DFT results

When monoclinic AlAsIn3Sb3 [Pm, no. 6] (+3.6% uniaxial strain along [010]) is calculated with GGA-PBE, the lattice constant a is 7.411 Å, the b-axis length is 4.670 Å, the unit cell dimension c is 7.724 Å, the density is 5.042 g/cm^3, the mean nearest-neighbour distance is 2.734 Å and the minimum distance from As to its nearest neighbors is 2.662 Å. We ran PBE+U on monoclinic FeKO6Si2 [C2/c, no. 15] and found that its lattice constant a is 9.893 Å, its b-axis length is 9.185 Å, its unit cell dimension c is 5.417 Å and its ∠(a, c) of the conventional cell is 105.1 deg. Experiment gives Nb2O5 (phase not stated) a density of 4.55 g/cm³. When Nb2O5 [Cmmm] is calculated with GGA-PBEsol, the lattice constant a is 3.826 Å, the b-axis length is 13.03 Å, the unit cell dimension c is 3.852 Å, the density is 4.598 g/cm^3, the mean nearest-neighbour distance is 1.929 Å and the shortest interatomic distance involving Nb is 1.897 Å. When monoclinic GeO4Si [C2, no. 5] is calculated with GGA-PBE, the lattice constant a is 5.034 Å, the b-axis length is 8.996 Å, the unit cell dimension c is 8.551 Å, the density is 2.826 g/cm^3, the mean nearest-neighbour distance is 1.669 Å and the ∠(a, c) of the conventional cell is 91.65 deg. We ran GGA-PBE on Li2CdSiTe4 [I-4] and found that its lattice constant a is 6.460 Å, its unit cell dimension c is 12.14 Å, its density is 4.356 g/cm^3, its mean nearest-neighbour distance is 2.646 Å, its minimum distance from Te to its nearest neighbors is 2.544 Å and its longest Te–neighbour distance in the first coordination sphere is 2.854 Å. We ran r²SCAN on orthorhombic Ca3SeSi [Imma, no. 74] and found that its lattice constant a is 7.418 Å, its b-axis length is 11.40 Å, its unit cell dimension c is 7.312 Å, its density is 2.441 g/cm^3, its mean nearest-neighbour distance is 2.849 Å and its minimum distance from Si to its nearest neighbors is 2.914 Å. We ran GGA-PBEsol on monoclinic O5SiW [Pm, no. 6] (+1.5% biaxial strain in the (001) plane) and found that its lattice constant a is 5.079 Å, its b-axis length is 3.308 Å, its unit cell dimension c is 6.242 Å, its density is 4.993 g/cm^3, its mean nearest-neighbour distance is 1.742 Å and its minimum distance from O to its nearest neighbors is 1.664 Å. We ran GGA-PBEsol on orthorhombic Br3Cl3Cs2Pb2 [Pmmm, no. 47] (+2.4% uniaxial strain along [010]) and found that its lattice constant a is 5.575 Å, its b-axis length is 6.036 Å, its unit cell dimension c is 11.48 Å, its density is 4.412 g/cm^3, its mean nearest-neighbour distance is 3.092 Å and its minimum distance from Cl to its nearest neighbors is 2.784 Å.